Computed values

Within DFT-r2SCAN, InMg5Sc4 [C2/m] is found to have an elastic stiffness constant C44 of 15.9 GPa, an elastic stiffness constant C55 of 49.4 GPa, an elastic stiffness constant C66 of 54.0 GPa, an elastic stiffness constant C15 of 23.3 GPa, an elastic stiffness constant C25 of -15.2 GPa and an elastic stiffness constant C35 of -5.8 GPa. Pd2Te3Ti [P21/m] was studied in r2SCAN+rVV10, where its elastic stiffness constant C11 equals 43.4 GPa, its elastic stiffness constant C12 equals 24.7 GPa, its elastic stiffness constant C13 equals 27.1 GPa, its elastic stiffness constant C22 equals 62.0 GPa, its elastic stiffness constant C23 equals 32.2 GPa and its elastic stiffness constant C33 equals 62.3 GPa. Within r2SCAN+rVV10, PtTe5 [P2/m] is found to have an elastic stiffness constant C46 of -17.2 GPa. Mn2ScTaO6 [P21/c] was studied in r2SCAN+U, where its elastic stiffness constant C46 equals 3.9 GPa. Within DFT-r2SCAN, NbPt2Sn2Y [Pmn21] is found to have an elastic stiffness constant C44 of 63.7 GPa, an elastic stiffness constant C55 of 67.7 GPa and an elastic stiffness constant C66 of 54.8 GPa. C3La2MoW [Cm] was studied in DFT-r2SCAN, where its elastic stiffness constant C11 equals 245 GPa, its elastic stiffness constant C12 equals 111 GPa, its elastic stiffness constant C13 equals 105 GPa, its elastic stiffness constant C22 equals 192 GPa, its elastic stiffness constant C23 equals 70.6 GPa and its elastic stiffness constant C33 equals 266 GPa. Within r2SCAN+rVV10, C3H8Cl5N2NaO2Os [P-1] is found to have an elastic stiffness constant C44 of 7.2 GPa, an elastic stiffness constant C55 of 8.7 GPa, an elastic stiffness constant C66 of 4.7 GPa, an elastic stiffness constant C14 of -2.0 GPa, an elastic stiffness constant C15 of 2.8 GPa and an elastic stiffness constant C16 of -1.0 GPa. Within r2SCAN+rVV10, RhSe4 [P21/c] is found to have an elastic stiffness constant C11 of 43.1 GPa, an elastic stiffness constant C12 of 17.3 GPa, an elastic stiffness constant C13 of 14.8 GPa, an elastic stiffness constant C22 of 105 GPa, an elastic stiffness constant C23 of 35.7 GPa and an elastic stiffness constant C33 of 110 GPa. Within DFT-r2SCAN, CaP2Pt8 [C2/m] is found to have an elastic stiffness constant C11 of 254 GPa, an elastic stiffness constant C12 of 162 GPa, an elastic stiffness constant C13 of 174 GPa, an elastic stiffness constant C22 of 251 GPa, an elastic stiffness constant C23 of 158 GPa and an elastic stiffness constant C33 of 271 GPa. K2CeMnO4 [P2/m] was studied in r2SCAN+U, where its elastic stiffness constant C46 equals -5.0 GPa. Within DFT-r2SCAN, MgHfPt2 [Fm-3m] is found to have an elastic stiffness constant C11 of 203 GPa, an elastic stiffness constant C12 of 155 GPa and an elastic stiffness constant C44 of 71.3 GPa. Pd2CrO6 [P-1] was studied in r2SCAN+rVV10, where its elastic stiffness constant C11 equals 321 GPa, its elastic stiffness constant C12 equals 52.2 GPa, its elastic stiffness constant C13 equals 72.3 GPa, its elastic stiffness constant C22 equals 104 GPa, its elastic stiffness constant C23 equals 93.4 GPa and its elastic stiffness constant C33 equals 155 GPa. Within r2SCAN+U, BaCeI4 [C2/c] is found to have an elastic stiffness constant C46 of -0.4 GPa. CoRh4Pt5 [Pmmm] was studied in DFT-r2SCAN, where its elastic stiffness constant C44 equals 123 GPa, its elastic stiffness constant C55 equals 59.2 GPa and its elastic stiffness constant C66 equals 132 GPa. Within DFT-r2SCAN, Hf4RuZn3 [P4/mmm] is found to have an elastic stiffness constant C11 of 212 GPa, an elastic stiffness constant C12 of 111 GPa, an elastic stiffness constant C13 of 115 GPa, an elastic stiffness constant C33 of 177 GPa, an elastic stiffness constant C44 of 83.5 GPa and an elastic stiffness constant C66 of 92.4 GPa. Cr4Ni15Ga [P4/mmm] was studied in DFT-r2SCAN, where its elastic stiffness constant C11 equals 264 GPa, its elastic stiffness constant C12 equals 162 GPa, its elastic stiffness constant C13 equals 161 GPa, its elastic stiffness constant C33 equals 263 GPa, its elastic stiffness constant C44 equals 142 GPa and its elastic stiffness constant C66 equals 145 GPa. rock-salt MnO [Fm-3m] was studied in r2SCAN+U, where its elastic stiffness constant C11 equals 236 GPa, its elastic stiffness constant C12 equals 124 GPa and its elastic stiffness constant C44 equals 77.8 GPa. Experiment gives MnO (Fm-3m) a C11 of 224 GPa (NaCl structure, single crystal), a C12 of 114 GPa (NaCl structure, single crystal) and a C44 of 78 GPa (NaCl structure, single crystal). Within DFT-r2SCAN, NaGaPH [P3m1] is found to have an elastic stiffness constant C11 of 125 GPa, an elastic stiffness constant C12 of 32.3 GPa, an elastic stiffness constant C13 of 16.1 GPa, an elastic stiffness constant C33 of 42.3 GPa, an elastic stiffness constant C44 of 21.0 GPa and an elastic stiffness constant C14 of -6.4 GPa. Within r2SCAN+rVV10, C11H14ClNO2 [P21] is found to have an elastic stiffness constant C11 of 19.0 GPa, an elastic stiffness constant C12 of 6.5 GPa, an elastic stiffness constant C13 of 10.1 GPa, an elastic stiffness constant C22 of 27.0 GPa, an elastic stiffness constant C23 of 7.9 GPa and an elastic stiffness constant C33 of 16.8 GPa. Al2ZnZr3 [P4/mmm] was studied in DFT-r2SCAN, where its elastic stiffness constant C11 equals 132 GPa, its elastic stiffness constant C12 equals 101 GPa, its elastic stiffness constant C13 equals 91.3 GPa, its elastic stiffness constant C33 equals 142 GPa, its elastic stiffness constant C44 equals 92.2 GPa and its elastic stiffness constant C66 equals 35.9 GPa. InS2Sc4 [Cmcm] was studied in DFT-r2SCAN, where its elastic stiffness constant C44 equals 38.4 GPa, its elastic stiffness constant C55 equals 54.8 GPa and its elastic stiffness constant C66 equals 81.8 GPa. Within DFT-r2SCAN, GaRuY [Pnma] is found to have an elastic stiffness constant C11 of 146 GPa, an elastic stiffness constant C12 of 80.3 GPa, an elastic stiffness constant C13 of 89.9 GPa, an elastic stiffness constant C22 of 186 GPa, an elastic stiffness constant C23 of 105 GPa and an elastic stiffness constant C33 of 166 GPa. Within DFT-r2SCAN, BaAuIn3 [I4mm] is found to have an elastic stiffness constant C11 of 86.0 GPa, an elastic stiffness constant C12 of 21.1 GPa, an elastic stiffness constant C13 of 44.7 GPa, an elastic stiffness constant C33 of 80.0 GPa, an elastic stiffness constant C44 of 28.8 GPa and an elastic stiffness constant C66 of 22.7 GPa. Within r2SCAN+rVV10, (N2H6)(C2O2N8) [P-1] is found to have an elastic stiffness constant C44 of 14.1 GPa, an elastic stiffness constant C55 of 18.9 GPa, an elastic stiffness constant C66 of 27.2 GPa, an elastic stiffness constant C14 of 7.3 GPa, an elastic stiffness constant C15 of 1.3 GPa and an elastic stiffness constant C16 of -17.0 GPa.